Calculated properties

r2SCAN on PBEsol geometries run on Al3Ti (I4/mmm), randomly placed interstitial O atoms, D022 structure, 3.1 per 100 lattice sites finished: density of states at the Fermi level = 0.42 states/(eV atom)
DFT-PBEsol run on Ru₂Al₃ (I4/mmm), random distribution of Ru on the Al sublattice, defect-to-lattice-site ratio 6.0:100, corresponding to 10% of the aluminum positions (remark: run without spin, though such a defect may be magnetic) finished: density of states at the Fermi level = 0.53 states/(eV atom)
RPBE on rescaled r2SCAN geometries run on Ru (elemental ruthenium) (P6₃/mmc), freestanding 0.64-nm-diameter nanowire oriented along the [0001] direction, 10 atoms per unit cell finished: density of states at the Fermi level = 1.31 states/(eV atom)
DFT-PBEsol run on CoSi₂ (cobalt disilicide) (Fm-3m), vacancies created by randomly removing Si atoms, defect-to-lattice-site ratio 5.8:100, corresponding to 9% of the silicon positions finished: density of states at the Fermi level = 0.39 states/(eV atom)
DFT-r2SCAN run on RhAl (rhodium aluminide) (Pm-3m), free-standing (110) nanofilm (thickness 2.32 nm), 11-atomic-layer-thick film finished: density of states at the Fermi level = 0.243 states/(eV atom)
DFT-r2SCAN run on NiAl (nickel monoaluminide) (Pm-3m), free-standing (100) nanofilm (thickness 1.29 nm), 9 atomic planes, Al termination on each side, ordered Cl adsorption on the top surface at 6.1 atoms nm⁻² finished: density of states at the Fermi level (per atom of the conductor) = 0.432 states/(eV atom)
r2SCAN on PBEsol geometries run on Mo (molybdenum) (Im-3m), random distribution of interstitial hydrogen, concentration of 3.0 per 100 host sites finished: density of states at the Fermi level = 0.51 states/(eV atom)
DFT-PBEsol run on CoSi (cobalt monosilicide) (P2₁3), random distribution of interstitial hydrogen, concentration of 12.0 per 100 host sites finished: density of states at the Fermi level = 0.42 states/(eV atom)